{"compound": "C10H14N2NiO6", "space_group": "P2_1, No. 4", "method": "r²SCAN+rVV10", "second-order elastic constant C11 [GPa]": 37.4, "second-order elastic constant C12 [GPa]": 5.0, "second-order elastic constant C13 [GPa]": 9.0, "second-order elastic constant C22 [GPa]": 43.5, "second-order elastic constant C23 [GPa]": 6.4, "second-order elastic constant C33 [GPa]": 90.2}
{"compound": "Tl2CaMnBr6", "space_group": "R-3, No. 148", "method": "r²SCAN+U+rVV10", "hole effective mass in the ab plane [m_0]": 2.2, "hole effective mass along the c axis [m_0]": 5.1}
{"compound": "MoIrP", "space_group": "Pnma, No. 62", "method": "r2SCAN", "Mo 4d orbital occupancy per atom": 5.4, "occupied Mo 4d band center relative to the Fermi level [eV]": -3.09, "Ir 5d orbital occupancy per atom": 7.8, "occupied Ir 5d band center relative to the Fermi level [eV]": -4.46, "P 3p orbital occupancy per atom": 3.4, "occupied P 3p band center relative to the Fermi level [eV]": -6.40}
{"compound": "Tl2Hf(BO3)2", "space_group": "R-3m, No. 166", "method": "HSE06", "computed minimum vertical gap between the valence and conduction bands [eV]": 4.82, "computed fundamental gap including spin–orbit effects [eV]": 4.52, "computed lowest direct energy gap with spin–orbit effects [eV]": 4.64}